With PBE, we obtain for O2Sn (P4_2/nmc) a minimum optical phonon frequency ω_min at the Γ point (imaginary modes negative) of 92.23 cm^-1.
Calculations on wurtzite GaAs (P63mc) (-0.75% biaxial strain in the (0001) plane) with PBEsol yield a minimum optical phonon frequency ω_min at the Γ point (imaginary modes negative) of 52.71 cm^-1.
With PBE, we obtain for TeP2 (P63/mmc) (on the lattice of WP2) a minimum optical phonon frequency ω_min at the Γ point (imaginary modes negative) of -125.0 cm^-1.
With r2SCAN, we obtain for ThCr2Si2-type Ir2Si2Y (external pressure of 6 GPa) a minimum optical phonon frequency ω_min at the Γ point (imaginary modes negative) of 114.0 cm^-1.
With PBE+D3(BJ), we obtain for BiSbSe2Te (R3m) a minimum optical phonon frequency ω_min at the Γ point (imaginary modes negative) of 46.23 cm^-1.
With SevenNet-l3i5 (machine-learned potential), we obtain for Fe2GaRu (Fm-3m) a minimum optical phonon frequency ω_min at the Γ point (imaginary modes negative) of -52.55 cm^-1.
With PBEsol, we obtain for B4P2AsSb (Pmm2) (+2% uniaxial strain along [001], other dimensions held) a minimum optical phonon frequency ω_min at the Γ point (imaginary modes negative) of 132.3 cm^-1.
Calculations on In3GaSe2S2 (P3m1) (at 1.5 GPa) with PET-MAD-S 1.6+D3(BJ) (machine-learned potential) yield a minimum optical phonon frequency ω_min at the Γ point (imaginary modes negative) of 24.79 cm^-1.
With PBE+D3(BJ), we obtain for InGa3S4 (P3m1) a minimum optical phonon frequency ω_min at the Γ point (imaginary modes negative) of 23.05 cm^-1.
Calculations on InNPSc (P3m1) with PBE yield a minimum optical phonon frequency ω_min at the Γ point (imaginary modes negative) of 91.64 cm^-1.
Calculations on K2NbO6Ta (P4/mmm) with MACE-MPA-0 (machine-learned potential) yield a minimum optical phonon frequency ω_min at the Γ point (imaginary modes negative) of -183.9 cm^-1.
With MACE-MPA-0 (machine-learned potential), we obtain for AlLa2O6Y (P4/mmm) a minimum optical phonon frequency ω_min at the Γ point (imaginary modes negative) of -254.4 cm^-1.
Calculations on As2BeK4 (R-3m) with PET-MAD-S 1.6+D3(BJ) (machine-learned potential) yield a minimum optical phonon frequency ω_min at the Γ point (imaginary modes negative) of 41.35 cm^-1.
With PET-OMat-S (machine-learned potential), we obtain for Ga2Al3P3As2 (R3m) a minimum optical phonon frequency ω_min at the Γ point (imaginary modes negative) of 49.24 cm^-1.
Calculations on MgO6Si2Zn (R3) with rigid-ion Morse (force field) yield a minimum optical phonon frequency ω_min at the Γ point (imaginary modes negative) of 172.6 cm^-1.
With SevenNet-l3i5 (machine-learned potential), we obtain for LaMg2O2P (I4/mmm) a minimum optical phonon frequency ω_min at the Γ point (imaginary modes negative) of -131.9 cm^-1.
Calculations on FeNi4PdPt2 (Pmmm) with PET-OMat-S (machine-learned potential) yield a minimum optical phonon frequency ω_min at the Γ point (imaginary modes negative) of 93.90 cm^-1.
Calculations on fluorite-type CoSi2 (Fm-3m) (-1.5% biaxial strain parallel to (111)) with PET-OMAD-S (machine-learned potential) yield a minimum optical phonon frequency ω_min at the Γ point (imaginary modes negative) of 333.0 cm^-1.
With PBEsol, we obtain for CaC2-type C2La (uniaxial strain ε = +0.8% along [001]) a minimum optical phonon frequency ω_min at the Γ point (imaginary modes negative) of 293.4 cm^-1.
Calculations on O4SiTi (Cmmm) (+2% uniaxial deformation along [001], cell otherwise fixed) with PBE yield a minimum optical phonon frequency ω_min at the Γ point (imaginary modes negative) of -77.96 cm^-1.
With PET-MAD-S 1.6 (machine-learned potential), we obtain for cubic perovskite F3MgRb a minimum optical phonon frequency ω_min at the Γ point (imaginary modes negative) of 157.2 cm^-1.
Calculations on marcasite-type P2Ru (Pnnm) (+3% biaxial (100) strain at constant perpendicular cell length) with PBEsol yield a minimum optical phonon frequency ω_min at the Γ point (imaginary modes negative) of 186.1 cm^-1.
Calculations on Cd2STe (P3m1) with PBEsol yield a minimum optical phonon frequency ω_min at the Γ point (imaginary modes negative) of 30.32 cm^-1.
With SevenNet-0 (machine-learned potential), we obtain for BeHg2Te4Zn (Pmm2) a minimum optical phonon frequency ω_min at the Γ point (imaginary modes negative) of 23.67 cm^-1.